First-principles data

Formula	Symmetry	Method	Remark	E_f [eV atom⁻¹]
CeCoGeH	P4/nmm, No. 129	HSE06	doubtful: it includes the strain energy of another functional's geometry	-0.57
magnesium gallium telluride MgGa2Te4	R-3m, No. 166	optB88-vdW	doubtful: it includes the strain energy of another functional's geometry	-0.46
HfSbS4	C2/m	PET-MAD-S 1.6 (machine-learned potential)	doubtful: it includes the strain energy of another functional's geometry	-1.00
tantalum ruthenium silicide TaRu3Si2	P4/mmm, No. 123	optB88-vdW	doubtful: it includes the strain energy of another functional's geometry	-0.41